First-principles data

crystal, space group, case, functional, remark, E_surf [J m⁻²]
(121)-oriented tetragonal PbSiO4 surface, "I-4, No. 82", -, DFT-r2SCAN, may be polar, 0.6
(11-20)-oriented hexagonal ScHf3Zr2 surface, "P-62m, No. 189", -, DFT-r2SCAN, -, 1.9
Ca2SiSe4, Pnma, (211) surface, DFT-r2SCAN, -, 0.5
(101)-oriented Ruddlesden–Popper SrNd2Al2O7 surface, -, -, r²SCAN+rVV10, -, 1.8
Sc3GaN2, P63/mmc, (20-21) surface, DFT-r2SCAN, -, 1.5
(101)-oriented orthorhombic ZrFe3Ge2 surface, "Pmmn, No. 59", -, DFT-r2SCAN, -, 1.9
CdAl4As4S, Cm, (010) surface, DFT-r2SCAN, -, 0.6
Ta5Ga3, I4/mcm, (101) surface, DFT-r2SCAN, -, 2.4